DFT results

Compound & Symmetry & System & Functional & Result \\
\hline
AlPt & - & thin (001)-oriented layer, about 7 Å thick & GGA-PBEsol & D(E) averaged from about 0.2 eV below to about 0.2 eV above E_F 0.321 states/eV per atom \\
GeNiTiV & Pmn2₁ & - & optB88-vdW & D(E) averaged from about 0.2 eV below to about 0.2 eV above E_F 1.086 states/eV per atom \\
(100) Cu₂NiSn surface & Pmn2₁ & 6.4 Å film & GGA-PBEsol & D(E) averaged from about 0.2 eV below to about 0.2 eV above E_F 0.519 states/eV per atom \\
BeTa2 & I4/mcm & - & vdW-DF-C09 & D(E) averaged from about 0.2 eV below to about 0.2 eV above E_F 0.689 states/eV per atom \\
(010) Ge₃Pd₅Pt surface & Amm2 & 17.3 Å film & GGA-PBE & D(E) averaged from about 0.2 eV below to about 0.2 eV above E_F 0.260 states/eV per atom \\
(111) fluorite-type CoSi₂ surface & - & 18.4 Å film & WC & D(E) averaged from about 0.2 eV below to about 0.2 eV above E_F 0.477 states/eV per atom \\
Nb & Im-3m & - & r²SCAN & D(E) averaged from about 0.2 eV below to about 0.2 eV above E_F 1.372 states/eV per atom; mean Fermi speed 6.170 10⁵ m/s \\
WGeSi & I4mm & (110) surface, 7.0 Å film & revPBE & D(E) averaged from about 0.2 eV below to about 0.2 eV above E_F 0.641 states/eV per atom \\
(110) CdTi₂ surface & I4/mmm & 6.1 Å film & GGA-PBE & D(E) averaged from about 0.2 eV below to about 0.2 eV above E_F 1.843 states/eV per atom \\
AlCoCuW & P4mm & - & GGA-PBEsol & D(E) averaged from about 0.2 eV below to about 0.2 eV above E_F 0.548 states/eV per atom; mean Fermi speed 3.679 10⁵ m/s \\
Br₂Pd & R-3m & two-dimensional crystal, 3 layers & rev-vdW-DF2 & D(E) averaged from about 0.2 eV below to about 0.2 eV above E_F 1.760 states/eV per atom \\
(010) GeNiPdSi surface & Pmn2₁ & 17.2 Å film & r²SCAN & D(E) averaged from about 0.2 eV below to about 0.2 eV above E_F 0.386 states/eV per atom \\